r2SCAN ΔSCF on r2SCAN+rVV10 geometries predicts that an N atom (in C7H13N2Zr; bonded to 2 H and Zr; donating an H bond to N) of the adsorbed product of the step N-Zr(C5H5)(NMe2)2* + NH3 → N-Zr(C5H5)(NH2)(NMe2)* + HNMe2 (earlier: ZrCp(NMe2)3 binds at N-H and loses NMe2 as HNMe2) on β-Si3N4(0001) with 6.0 NH2 and 6.0 NH per nm² (coverage 0.67 per nm²) (remark: not checked against measurements; the product may have lower forms) has a shift in N 1s core ionisation energy relative to nitrogen attached to 3 H in NH3 gas of -4.22 eV, an initial-state term of ΔEB(N 1s) relative to N attached to 3 H in NH3 gas of -1.23 eV and a N 1s BE shift due to final-state effects, referenced to N with 3 bonded H neighbors in NH3 vapor of -2.99 eV.
r2SCAN ΔSCF on r2SCAN+rVV10 geometries predicts that an N atom (in C16H42N4Zr; bonded to 2 C and Zr; one of 2 alike) of reacted Zr(NEt2)4 (turned into C16H42N4Zr (with H2 from the slab, on O)) on α-cristobalite SiO2(101) slab with single (Q3) silanols at a coverage of 4.9 nm⁻² (surface concentration Γ = 0.61 nm⁻²) (remark: not checked against measurements; other products may be lower) has a core-level N 1s binding-energy shift (relative to N bonded to 2 C and Zr in gaseous Zr(NEt2)4) of 0.88 eV, an initial-state part of the N 1s shift (relative to N bonded to 2 C and Zr in gaseous Zr(NEt2)4) of 1.50 eV and a final-state (screening) part of the N 1s shift (relative to N bonded to 2 C and Zr in gaseous Zr(NEt2)4) of -0.62 eV.